Task: estimate the HSEsol result for Cs15NaPd8I16Cl32 (space group C2).
Answer: magnetic moment 0.0 μB/atom

Q: What does r2SCAN give for Y(BF$_4$)$_3$ (space group #176)?
A: The mean surface energy of the equilibrium shape is 0.23 J/m², the share of the equilibrium shape on its main form of face is 52 %, the flatness of the equilibrium shape is 1, the elongation of the equilibrium shape is 1.38, the sphericity of the equilibrium shape is 0.92 and the formation energy of a 5 nm particle is -3.393 eV per atom.

Task: estimate the RPA, on RPBE's structures result for a (101)-oriented L10 PdZn surface (space group #123) (sites: 1).
Answer: adsorption energy of H in the RPA -0.20 eV

Q: What does r2SCAN+rVV10 give for MgIn$_2$HfSe$_4$ (space group #10)?
A: The formation energy is -1.0 eV/atom.